Formula  Symmetry  Theory  Remark  Excess enthalpy over a mechanical mixture of I41/a PbMoO<sub>4</sub> and I41/a BaMoO<sub>4</sub> [meV atom⁻¹]
tetragonal BaPbMo<sub>2</sub>O<sub>8</sub>  No. 82  HSE06  doubtful: it includes the strain energy of another functional's geometry  5.380